We ran HSE06 on CaNbO3 (calcium niobium oxide) (#161) and found that its calculated band gap is 0.00 eV.
We ran HSE06 on CoPd3Ni3 intermetallic (#44) and found that its calculated band gap is 0.00 eV.
We ran HSE06 on the (110) surface of NbW5Mo4 (P4/mmm) (4.5 Å film) and found that its calculated band gap is 0.00 eV.
When Sr4Ca4SiGe3 (#107) is calculated with HSE06, the calculated band gap is 0.87 eV.
We ran HSE12s on the (101) surface of Cs2VCl4Br2 (I4/mmm) (11.9 Å film) and found that its calculated band gap is 2.26 eV.
We ran HSE12s on Co2Ge3O8 (#12) and found that its calculated band gap is 4.38 eV.
We ran mBEEF on CrSb3Se8 (#166) and found that its calculated band gap is 0.00 eV.
We ran HSE06 on the (110) facet of Sr2PdAg intermetallic (#225) (13.2 Å film) and found that its calculated band gap is 0.00 eV.